First-principles data

## monoclinic Be2Si2As3P (No. 5)
r2SCAN meta-GGA results
average distance between P and its 4 nearest neighbours: 2.227 Å
average distance between As and its 4 nearest neighbours: 2.305 Å

## monoclinic In3Ga3Sb2P4 (No. 8)
r2SCAN meta-GGA results
average distance between P and its 4 nearest neighbours: 2.482 Å
average distance between Sb and its 4 nearest neighbours: 2.716 Å